Computed values

elementary step MoO2Br2* → MoO2Br* + Br* on Si-terminated MoSi2(112) (tetragonal phase) at an initial Br* coverage of 6.5 nm⁻², surface cell area 1.24 nm² by r²SCAN+rVV10//rev-vdW-DF2 (remark: the same calculation in rev-vdW-DF2 missed its lab check on clean surfaces' barriers; the surface itself rearranges; it may split as it lands; the layer has a lower arrangement that the search missed; no saddle, and the path may rise further) => maximum energy along the proposed reaction path, relative to the adsorbed reactant 0.85 eV
elementary step *SiH3Cl → *SiH2Cl + *H on Si-terminated C54-TiSi2(111) in the presence of 3.7 preadsorbed N(CH3)2 per nm², surface cell area 1.36 nm² by optB88-vdW//rev-vdW-DF2 (remark: the same calculation in rev-vdW-DF2 missed its lab check on clean surfaces' barriers; an adsorbed state may be short-lived; it may split as it lands; no saddle, as the path falls straight to the products) => maximum energy along the proposed reaction path, relative to the adsorbed reactant 0.22 eV